Relaxed structures from a DFT study of Zn substituting for Ni at the Σ3 (111)[1-10] symmetric tilt grain boundary in CsCl-type NiAl

They can include metastable forms and reference structures, such as a clean host or a free molecule. Learned potentials proposed many of the starting structures, and made any amorphous part.

A periodic cell (Al64Ni63Zn), relaxed in r2SCAN with the first 20 atoms held:
128
Lattice="8.0999 0 0 4.05 7.0148 0 0 0 27.1272" pbc="T T T"
Al 1.012 0.585 0
Al 5.062 0.585 0
Al 3.037 4.092 0
Al 7.087 4.092 0
Ni 5.062 2.923 1.181
Ni 9.112 2.923 1.181
Ni 7.087 6.43 1.181
Ni 11.137 6.43 1.181
Al 3.037 1.754 1.759
Al 7.087 1.754 1.759
Al 5.062 5.261 1.759
Al 9.112 5.261 1.759
Al 3.037 1.754 25.368
Al 7.087 1.754 25.368
Al 5.062 5.261 25.368
Al 9.112 5.261 25.368
Ni 5.062 2.923 25.946
Ni 9.112 2.923 25.946
Ni 7.087 6.43 25.946
Ni 11.137 6.43 25.946
Ni 1.013 0.585 2.578
Ni 5.063 0.585 2.578
Ni 3.038 4.093 2.579
Ni 7.088 4.093 2.578
Al 5.066 2.925 3.521
Al 9.116 2.926 3.52
Al 7.092 6.433 3.52
Al 11.141 6.433 3.52
Ni 3.042 1.757 4.282
Ni 7.093 1.757 4.282
Ni 5.068 5.265 4.282
Ni 9.118 5.265 4.28
Al 1.019 0.589 5.099
Al 5.069 0.591 5.106
Al 3.046 4.095 5.106
Al 7.092 4.095 5.106
Ni 5.071 2.928 5.975
Ni 9.121 2.926 5.968
Ni 7.094 6.437 5.968
Ni 11.148 6.437 5.968
Al 3.048 1.76 6.771
Al 7.093 1.761 6.77
Al 5.071 5.264 6.77
Al 9.121 5.266 6.751
Ni 1.021 0.59 7.552
Ni 5.071 0.581 7.58
Ni 3.039 4.102 7.58
Ni 7.104 4.102 7.58
Al 5.072 2.929 8.434
Al 9.122 2.924 8.445
Al 7.093 6.439 8.445
Al 11.151 6.439 8.445
Ni 9.122 5.267 9.198
Ni 3.047 1.76 9.257
Ni 7.098 1.76 9.255
Ni 5.072 5.268 9.255
Al 1.024 0.592 9.979
Al 5.074 0.572 10.03
Al 3.032 4.109 10.03
Al 7.116 4.109 10.03
Ni 5.076 2.931 10.927
Ni 9.127 2.889 11.029
Ni 7.065 6.461 11.029
Ni 11.19 6.462 11.029
Al 3.128 1.806 11.745
Al 7.025 1.807 11.744
Al 5.077 5.182 11.744
Al 9.127 5.27 11.726
Ni 5.077 0.585 12.387
Ni 3.044 4.106 12.387
Ni 7.11 4.106 12.387
Zn 1.026 0.593 12.472
Al 5.076 2.931 13.572
Al 9.127 3.044 13.608
Al 7.199 6.383 13.608
Al 11.054 6.383 13.608
Ni 1.028 0.594 14.771
Ni 5.077 0.593 14.767
Ni 3.051 4.102 14.767
Ni 7.103 4.102 14.767
Al 3.052 1.763 15.329
Al 7.102 1.763 15.328
Al 5.077 5.271 15.328
Al 9.127 5.27 15.405
Ni 5.077 2.932 16.153
Ni 9.127 2.918 16.165
Ni 7.09 6.446 16.165
Ni 11.163 6.446 16.165
Al 1.023 0.592 17.116
Al 5.074 0.591 17.107
Al 3.047 4.1 17.107
Al 7.099 4.1 17.107
Ni 3.049 1.761 17.863
Ni 7.096 1.761 17.862
Ni 5.072 5.266 17.862
Ni 9.122 5.267 17.899
Al 5.072 2.929 18.688
Al 9.121 2.926 18.694
Al 7.094 6.438 18.694
Al 11.149 6.438 18.693
Ni 1.02 0.59 19.56
Ni 5.07 0.591 19.552
Ni 3.046 4.097 19.552
Ni 7.095 4.097 19.552
Al 3.046 1.759 20.355
Al 7.095 1.759 20.355
Al 5.07 5.266 20.355
Al 9.12 5.266 20.365
Ni 5.07 2.928 21.156
Ni 9.12 2.926 21.163
Ni 7.094 6.436 21.163
Ni 11.147 6.436 21.162
Al 1.019 0.589 22.024
Al 5.069 0.589 22.021
Al 3.044 4.096 22.021
Al 7.093 4.096 22.021
Ni 3.043 1.758 22.844
Ni 7.092 1.758 22.843
Ni 5.068 5.264 22.843
Ni 9.118 5.265 22.845
Al 5.066 2.926 23.607
Al 9.116 2.926 23.608
Al 7.091 6.433 23.608
Al 11.141 6.433 23.608
Ni 1.013 0.585 24.55
Ni 5.063 0.586 24.548
Ni 3.038 4.092 24.548
Ni 7.087 4.093 24.548

A periodic cell (Al64Ni63Zn), relaxed in r2SCAN with the first 20 atoms held:
128
Lattice="8.0999 0 0 4.05 7.0148 0 0 0 27.1272" pbc="T T T"
Al 1.012 0.585 0
Al 5.062 0.585 0
Al 3.037 4.092 0
Al 7.087 4.092 0
Ni 5.062 2.923 1.181
Ni 9.112 2.923 1.181
Ni 7.087 6.43 1.181
Ni 11.137 6.43 1.181
Al 3.037 1.754 1.759
Al 7.087 1.754 1.759
Al 5.062 5.261 1.759
Al 9.112 5.261 1.759
Al 3.037 1.754 25.368
Al 7.087 1.754 25.368
Al 5.062 5.261 25.368
Al 9.112 5.261 25.368
Ni 5.062 2.923 25.946
Ni 9.112 2.923 25.946
Ni 7.087 6.43 25.946
Ni 11.137 6.43 25.946
Ni 1.013 0.585 2.579
Ni 5.063 0.584 2.577
Ni 3.037 4.093 2.578
Ni 7.089 4.093 2.578
Al 5.066 2.925 3.517
Al 9.116 2.925 3.523
Al 7.09 6.433 3.523
Al 11.142 6.433 3.522
Ni 3.044 1.758 4.287
Ni 7.092 1.757 4.287
Ni 5.067 5.264 4.287
Ni 9.117 5.264 4.272
Al 1.019 0.589 5.105
Al 5.069 0.585 5.107
Al 3.041 4.098 5.107
Al 7.097 4.098 5.107
Ni 5.071 2.928 5.957
Ni 9.121 2.92 5.977
Ni 7.089 6.44 5.977
Ni 11.153 6.44 5.977
Al 3.047 1.76 6.776
Al 7.094 1.76 6.775
Al 5.071 5.265 6.775
Al 9.12 5.266 6.756
Ni 1.021 0.59 7.58
Ni 5.071 0.589 7.578
Ni 3.045 4.098 7.578
Ni 7.097 4.098 7.579
Al 5.071 2.928 8.405
Al 9.121 2.919 8.443
Al 7.088 6.441 8.443
Al 11.155 6.441 8.443
Ni 9.122 5.267 9.215
Ni 3.04 1.756 9.273
Ni 7.103 1.756 9.272
Ni 5.072 5.274 9.272
Al 5.073 0.537 10.015
Al 1.023 0.591 10.048
Al 3.001 4.126 10.015
Al 7.146 4.126 10.015
Zn 5.076 2.931 11.049
Ni 9.126 2.929 10.991
Ni 7.099 6.44 10.991
Ni 11.153 6.44 10.992
Al 9.126 5.269 11.79
Al 2.995 1.73 11.856
Al 7.158 1.729 11.857
Al 5.076 5.335 11.857
Ni 1.027 0.593 12.416
Ni 5.076 0.61 12.371
Ni 3.066 4.092 12.371
Ni 7.085 4.091 12.372
Al 9.125 2.951 13.584
Al 7.118 6.428 13.584
Al 11.133 6.428 13.584
Al 5.075 2.931 13.661
Ni 1.026 0.593 14.761
Ni 5.076 0.595 14.752
Ni 3.053 4.099 14.752
Ni 7.099 4.099 14.753
Al 3.047 1.76 15.347
Al 7.104 1.76 15.347
Al 5.076 5.273 15.347
Al 9.125 5.269 15.335
Ni 5.075 2.931 16.181
Ni 9.125 2.932 16.156
Ni 7.101 6.437 16.156
Ni 11.149 6.437 16.156
Al 1.023 0.591 17.103
Al 5.072 0.588 17.099
Al 3.045 4.099 17.099
Al 7.1 4.1 17.099
Ni 3.048 1.76 17.869
Ni 7.095 1.76 17.868
Ni 5.071 5.265 17.868
Ni 9.121 5.267 17.866
Al 5.071 2.928 18.695
Al 9.121 2.928 18.687
Al 7.096 6.435 18.687
Al 11.146 6.436 18.688
Ni 1.02 0.589 19.548
Ni 5.069 0.588 19.55
Ni 3.043 4.097 19.549
Ni 7.096 4.097 19.55
Al 3.044 1.758 20.354
Al 7.095 1.758 20.355
Al 5.069 5.266 20.355
Al 9.12 5.266 20.354
Ni 5.07 2.928 21.16
Ni 9.12 2.928 21.158
Ni 7.095 6.435 21.158
Ni 11.144 6.435 21.158
Al 1.018 0.588 22.018
Al 5.068 0.588 22.02
Al 3.043 4.096 22.02
Al 7.093 4.096 22.02
Ni 3.042 1.757 22.841
Ni 7.092 1.757 22.842
Ni 5.067 5.264 22.842
Ni 9.117 5.264 22.842
Al 5.066 2.925 23.607
Al 9.116 2.925 23.607
Al 7.091 6.433 23.607
Al 11.141 6.433 23.607
Ni 1.013 0.585 24.547
Ni 5.063 0.585 24.548
Ni 3.038 4.093 24.547
Ni 7.088 4.093 24.548

A slab (Al64Ni63Zn), relaxed in r2SCAN with the first 20 atoms held:
128
Lattice="8.0999 0 0 4.05 7.0148 0 0 0 38.69" pbc="T T F"
Al 3.035 1.76 18.097
Al 7.085 1.76 18.097
Al 5.06 5.267 18.097
Al 9.11 5.267 18.097
Ni 5.06 2.929 18.69
Ni 9.11 2.929 18.69
Ni 7.085 6.436 18.69
Ni 11.135 6.436 18.69
Al 1.01 0.59 19.867
Al 5.06 0.59 19.867
Al 3.035 4.098 19.867
Al 7.085 4.098 19.867
Ni 5.06 2.929 21.057
Ni 9.11 2.929 21.057
Ni 7.085 6.436 21.057
Ni 11.135 6.436 21.057
Al 3.035 1.76 21.625
Al 7.085 1.76 21.625
Al 5.06 5.267 21.625
Al 9.11 5.267 21.625
Zn 3.034 1.755 5.784
Al 5.172 2.992 6.467
Al 8.996 2.992 6.466
Al 7.084 6.302 6.467
Al 11.134 6.435 6.553
Ni 1.075 0.624 7.272
Ni 4.993 0.624 7.272
Ni 3.034 4.016 7.272
Ni 7.084 4.093 7.374
Al 7.084 1.735 8.049
Al 5.042 5.272 8.049
Al 9.127 5.273 8.049
Al 3.034 1.755 8.298
Ni 5.082 2.937 8.915
Ni 9.087 2.937 8.914
Ni 7.084 6.406 8.914
Ni 11.134 6.429 8.966
Al 1.007 0.585 9.76
Al 5.062 0.585 9.76
Al 3.034 4.095 9.76
Al 7.084 4.094 9.788
Ni 7.085 1.757 10.592
Ni 5.06 5.264 10.592
Ni 9.109 5.264 10.592
Ni 3.035 1.756 10.688
Al 5.064 2.928 11.411
Al 9.105 2.928 11.41
Al 7.085 6.428 11.411
Al 11.135 6.433 11.417
Ni 1.011 0.591 12.264
Ni 5.058 0.591 12.264
Ni 3.035 4.096 12.265
Ni 7.085 4.098 12.265
Al 3.035 1.759 13.116
Al 7.084 1.757 13.082
Al 5.058 5.267 13.082
Al 9.111 5.266 13.082
Ni 5.066 2.93 13.884
Ni 9.103 2.93 13.884
Ni 7.084 6.427 13.884
Ni 11.134 6.434 13.878
Al 1.009 0.589 14.748
Al 5.06 0.589 14.748
Al 3.035 4.097 14.748
Al 7.084 4.097 14.749
Ni 3.035 1.758 15.585
Ni 7.084 1.758 15.571
Ni 5.06 5.265 15.571
Ni 9.11 5.265 15.571
Al 5.061 2.928 16.34
Al 9.108 2.928 16.34
Al 7.085 6.433 16.34
Al 11.135 6.435 16.338
Ni 1.01 0.59 17.279
Ni 5.06 0.59 17.279
Ni 3.035 4.098 17.278
Ni 7.085 4.098 17.281
Ni 1.01 0.59 22.464
Ni 5.06 0.591 22.462
Ni 3.036 4.097 22.462
Ni 7.084 4.097 22.462
Al 5.06 2.927 23.401
Al 9.11 2.927 23.395
Al 7.085 6.434 23.395
Al 11.135 6.434 23.395
Ni 3.031 1.754 24.16
Ni 7.089 1.754 24.16
Ni 5.06 5.269 24.159
Ni 9.11 5.263 24.155
Al 1.01 0.587 25.001
Al 5.06 0.591 24.989
Al 3.038 4.093 24.988
Al 7.082 4.093 24.988
Ni 9.11 2.922 25.837
Ni 7.082 6.435 25.837
Ni 11.138 6.435 25.837
Ni 5.06 2.926 25.86
Al 9.11 5.263 26.639
Al 3.033 1.754 26.661
Al 7.087 1.754 26.661
Al 5.06 5.265 26.66
Ni 1.01 0.586 27.495
Ni 5.06 0.58 27.459
Ni 3.03 4.096 27.459
Ni 7.09 4.096 27.46
Al 5.06 2.925 28.337
Al 9.11 2.917 28.319
Al 7.079 6.436 28.319
Al 11.141 6.436 28.319
Ni 9.11 5.262 29.103
Ni 3.009 1.74 29.159
Ni 7.111 1.74 29.158
Ni 5.06 5.292 29.158
Al 5.06 0.585 29.896
Al 3.034 4.094 29.896
Al 7.086 4.094 29.896
Al 1.01 0.586 30.057
Ni 5.06 2.923 30.838
Ni 9.11 2.938 30.809
Ni 7.098 6.423 30.809
Ni 11.122 6.423 30.809
Al 3.007 1.738 31.66
Al 7.113 1.738 31.66
Al 5.06 5.294 31.659
Al 9.11 5.262 31.675
Ni 5.06 0.6 32.155
Ni 3.048 4.085 32.155
Ni 7.072 4.085 32.155

A slab (Al64Ni63Zn), relaxed in r2SCAN with the first 20 atoms held:
128
Lattice="8.0999 0 0 4.05 7.0148 0 0 0 38.69" pbc="T T F"
Al 3.035 1.76 18.097
Al 7.085 1.76 18.097
Al 5.06 5.267 18.097
Al 9.11 5.267 18.097
Ni 5.06 2.929 18.69
Ni 9.11 2.929 18.69
Ni 7.085 6.436 18.69
Ni 11.135 6.436 18.69
Al 1.01 0.59 19.867
Al 5.06 0.59 19.867
Al 3.035 4.098 19.867
Al 7.085 4.098 19.867
Ni 5.06 2.929 21.057
Ni 9.11 2.929 21.057
Ni 7.085 6.436 21.057
Ni 11.135 6.436 21.057
Al 3.035 1.76 21.625
Al 7.085 1.76 21.625
Al 5.06 5.267 21.625
Al 9.11 5.267 21.625
Al 5.054 2.922 6.524
Al 9.104 2.922 6.524
Al 7.079 6.429 6.524
Al 11.129 6.429 6.524
Ni 1.004 0.58 7.367
Ni 5.054 0.58 7.367
Ni 3.029 4.088 7.367
Ni 7.079 4.088 7.367
Al 3.029 1.75 8.04
Al 7.079 1.75 8.041
Al 5.054 5.258 8.041
Al 9.104 5.258 8.04
Ni 5.054 2.919 8.956
Ni 9.104 2.919 8.956
Ni 7.079 6.426 8.956
Ni 11.129 6.426 8.956
Al 1.005 0.582 9.782
Al 5.055 0.582 9.782
Al 3.03 4.09 9.782
Al 7.08 4.09 9.782
Ni 3.03 1.753 10.591
Ni 7.08 1.753 10.592
Ni 5.055 5.26 10.591
Ni 9.105 5.26 10.591
Al 5.056 2.922 11.423
Al 9.105 2.922 11.423
Al 7.081 6.429 11.423
Al 11.131 6.429 11.423
Ni 1.006 0.586 12.27
Ni 5.056 0.586 12.27
Ni 3.031 4.094 12.27
Ni 7.081 4.094 12.27
Al 3.031 1.755 13.083
Al 7.081 1.755 13.083
Al 5.056 5.262 13.083
Al 9.106 5.262 13.083
Ni 5.056 2.923 13.886
Ni 9.106 2.923 13.886
Ni 7.081 6.43 13.886
Ni 11.131 6.43 13.886
Al 1.007 0.586 14.75
Al 5.057 0.586 14.751
Al 3.032 4.094 14.75
Al 7.082 4.094 14.75
Ni 3.032 1.756 15.568
Ni 7.083 1.756 15.568
Ni 5.058 5.263 15.568
Ni 9.108 5.263 15.569
Al 5.058 2.926 16.342
Al 9.108 2.926 16.342
Al 7.083 6.433 16.342
Al 11.133 6.433 16.342
Ni 1.01 0.59 17.282
Ni 5.059 0.59 17.283
Ni 3.034 4.098 17.282
Ni 7.085 4.098 17.282
Ni 1.01 0.59 22.467
Ni 5.06 0.589 22.46
Ni 3.034 4.098 22.46
Ni 7.086 4.098 22.46
Al 5.06 2.926 23.395
Al 9.11 2.929 23.401
Al 7.087 6.433 23.401
Al 11.133 6.433 23.401
Ni 3.036 1.757 24.146
Ni 7.084 1.757 24.146
Ni 5.06 5.262 24.146
Ni 9.11 5.264 24.151
Al 1.01 0.587 24.988
Al 5.06 0.585 24.995
Al 3.033 4.096 24.995
Al 7.087 4.096 24.995
Ni 5.06 2.926 25.833
Ni 9.11 2.92 25.854
Ni 7.08 6.436 25.853
Ni 11.141 6.436 25.853
Al 3.039 1.758 26.638
Al 7.081 1.758 26.638
Al 5.06 5.259 26.639
Al 9.11 5.264 26.65
Ni 1.01 0.588 27.474
Ni 5.06 0.596 27.484
Ni 3.043 4.089 27.484
Ni 7.078 4.089 27.484
Al 5.06 2.926 28.338
Al 9.11 2.934 28.329
Al 7.093 6.428 28.328
Al 11.128 6.428 28.328
Ni 3.01 1.741 29.103
Ni 7.111 1.741 29.103
Ni 5.06 5.292 29.105
Ni 9.11 5.263 29.128
Al 1.011 0.588 29.923
Al 5.061 0.643 29.937
Al 3.082 4.067 29.939
Al 7.039 4.067 29.939
Ni 9.11 2.935 30.836
Ni 7.095 6.426 30.835
Ni 11.126 6.426 30.835
Al 9.111 5.263 31.603
Al 3.018 1.746 31.665
Al 7.103 1.745 31.665
Al 5.061 5.285 31.667
Ni 5.06 0.542 32.22
Ni 1.01 0.588 32.194
Ni 2.997 4.117 32.223
Ni 7.124 4.117 32.223
Zn 5.061 2.925 32.659

A slab (Al64Ni63Zn), relaxed in r2SCAN with the first 20 atoms held:
128
Lattice="8.0999 0 0 4.05 7.0148 0 0 0 38.69" pbc="T T F"
Al 3.035 1.76 18.097
Al 7.085 1.76 18.097
Al 5.06 5.267 18.097
Al 9.11 5.267 18.097
Ni 5.06 2.929 18.69
Ni 9.11 2.929 18.69
Ni 7.085 6.436 18.69
Ni 11.135 6.436 18.69
Al 1.01 0.59 19.867
Al 5.06 0.59 19.867
Al 3.035 4.098 19.867
Al 7.085 4.098 19.867
Ni 5.06 2.929 21.057
Ni 9.11 2.929 21.057
Ni 7.085 6.436 21.057
Ni 11.135 6.436 21.057
Al 3.035 1.76 21.625
Al 7.085 1.76 21.625
Al 5.06 5.267 21.625
Al 9.11 5.267 21.625
Al 5.059 2.924 6.523
Al 9.108 2.924 6.523
Al 7.083 6.431 6.523
Al 11.133 6.431 6.523
Ni 1.008 0.582 7.367
Ni 5.058 0.582 7.367
Ni 3.033 4.09 7.367
Ni 7.083 4.09 7.367
Al 3.034 1.752 8.04
Al 7.083 1.752 8.04
Al 5.059 5.26 8.04
Al 9.108 5.26 8.04
Ni 5.059 2.921 8.956
Ni 9.108 2.921 8.956
Ni 7.083 6.428 8.956
Ni 11.133 6.428 8.956
Al 1.009 0.584 9.781
Al 5.059 0.584 9.781
Al 3.034 4.092 9.781
Al 7.084 4.092 9.781
Ni 3.034 1.754 10.591
Ni 7.084 1.754 10.591
Ni 5.059 5.262 10.591
Ni 9.109 5.262 10.591
Al 5.059 2.923 11.422
Al 9.109 2.923 11.422
Al 7.084 6.431 11.422
Al 11.134 6.431 11.422
Ni 1.009 0.588 12.27
Ni 5.059 0.588 12.269
Ni 3.034 4.096 12.27
Ni 7.084 4.096 12.27
Al 3.034 1.756 13.083
Al 7.084 1.756 13.083
Al 5.059 5.264 13.083
Al 9.109 5.264 13.083
Ni 5.059 2.924 13.886
Ni 9.109 2.924 13.886
Ni 7.084 6.432 13.886
Ni 11.134 6.432 13.886
Al 1.009 0.588 14.75
Al 5.059 0.588 14.75
Al 3.034 4.095 14.75
Al 7.084 4.095 14.75
Ni 3.034 1.757 15.568
Ni 7.084 1.757 15.568
Ni 5.059 5.264 15.568
Ni 9.109 5.264 15.568
Al 5.06 2.927 16.342
Al 9.11 2.927 16.342
Al 7.084 6.434 16.342
Al 11.135 6.434 16.342
Ni 1.01 0.59 17.281
Ni 5.06 0.59 17.282
Ni 3.035 4.098 17.282
Ni 7.085 4.098 17.282
Ni 1.01 0.59 22.456
Ni 5.06 0.591 22.459
Ni 3.036 4.097 22.459
Ni 7.084 4.097 22.459
Al 5.06 2.926 23.403
Al 9.11 2.927 23.397
Al 7.086 6.433 23.397
Al 11.134 6.433 23.397
Ni 3.035 1.756 24.155
Ni 7.086 1.756 24.155
Ni 5.06 5.264 24.154
Ni 9.11 5.263 24.156
Al 1.01 0.587 24.981
Al 5.06 0.591 24.991
Al 3.039 4.093 24.991
Al 7.082 4.093 24.991
Ni 9.11 2.92 25.843
Ni 7.081 6.435 25.843
Ni 11.139 6.435 25.843
Ni 5.06 2.926 25.868
Al 9.11 5.262 26.631
Al 3.037 1.756 26.662
Al 7.083 1.756 26.661
Al 5.06 5.26 26.662
Ni 1.01 0.586 27.436
Ni 5.06 0.578 27.471
Ni 3.029 4.096 27.472
Ni 7.091 4.096 27.472
Al 5.06 2.924 28.336
Al 9.11 2.917 28.338
Al 7.08 6.435 28.339
Al 11.141 6.435 28.338
Ni 9.11 5.261 29.062
Ni 3.031 1.752 29.168
Ni 7.09 1.752 29.168
Ni 5.06 5.268 29.171
Al 1.01 0.587 29.862
Al 5.06 0.559 29.917
Al 3.013 4.107 29.918
Al 7.108 4.107 29.918
Ni 5.06 2.922 30.819
Ni 9.11 2.858 30.922
Ni 7.028 6.462 30.922
Ni 11.192 6.462 30.922
Al 9.11 5.262 31.611
Al 3.118 1.802 31.659
Al 7.002 1.802 31.659
Al 5.06 5.164 31.661
Ni 5.06 0.558 32.192
Ni 3.011 4.105 32.192
Ni 7.109 4.105 32.192
Zn 1.01 0.583 32.391
